ZnGeP2 (I-42d): theory against experiment

Lattice thermal conductivity at 300 K. Calculations give 39.74 W/(m K) with Boltzmann equation in PET-MAD, on a structure that the potential relaxed and DFT didn't, by the Boltzmann equation in a learned potential. Measurements give 36 W/(m K) (thermal conductivity, chalcopyrite, single crystal) and 0.35 W/(cm K), or 35 W/(m K) (thermal conductivity, chalcopyrite, single crystal).